Computed values

Crystal  Space group  Case  Theory  MC-simulated electron mobility μ_n along the applied field [cm² V⁻¹ s⁻¹]
GaP  R3m  bands: hse06, direction: fastest, kelvin: 300, field: 100, length: 50  ensemble Monte Carlo (on r2SCAN's valleys corrected by HSE06)  400